First-principles data

With DD-RSH-CAM, we obtain for C4H6Cl10Si4 in P-1 (at 4 GPa) a calculated energy gap of 7.82 eV.
Calculations on Pb<sub>4</sub>Sn<sub>2</sub>S<sub>3</sub>Se<sub>3</sub> in Cm (-0.5% biaxial strain in the (100) plane) with r²SCANh+SOC yield a calculated energy gap of 0.49 eV.
Calculations on C<sub>5</sub>H<sub>12</sub>N<sub>2</sub>S in P2<sub>1</sub>/c (at 0.5 GPa) with r²SCAN+D3(BJ) yield a calculated energy gap of 4.18 eV.
Calculations on P in Fmmm (at 3 GPa) with HSE06+D3(BJ) yield a calculated energy gap of 0.00 eV. Experiment gives P (A17, Cmce) at ambient pressure a band gap of 0.3 eV.
With rSCAN, we obtain for BaInSiF in P4/nmm a calculated energy gap of 0.00 eV.
Calculations on phosphorus(V) iodide (PI<sub>5</sub>) in P4/nmm (at 8 GPa) with r²SCAN+D4 yield a calculated energy gap of 0.00 eV.
Calculations on Li<sub>2</sub>Se<sub>2</sub>BiPS<sub>2</sub> in Pm with HSE yield a calculated energy gap of 0.30 eV.
Calculations on tungsten(VI) chloride (WCl<sub>6</sub>) in R-3 (+4.5% shear strain between [1-100] and [11-20]) with HSE06+D3 yield a calculated energy gap of 2.74 eV.
Calculations on C<sub>10</sub>H<sub>6</sub>Ga<sub>2</sub>F<sub>4</sub>N<sub>4</sub> in C2/m with HISS yield a calculated energy gap of 5.46 eV.
With revPBE0, we obtain for TeAsI in P2<sub>1</sub>/m a calculated energy gap of 1.86 eV.
With HISS, we obtain for CoCuAuNi<sub>2</sub> in P4mm (-1.6% biaxial strain in the (001) plane) a calculated energy gap of 0.00 eV.
With HSE, we obtain for Pb<sub>5</sub>SnSe<sub>6</sub> in P-3m1 (+2% biaxial strain in the (11-20) plane) a calculated energy gap of 0.48 eV.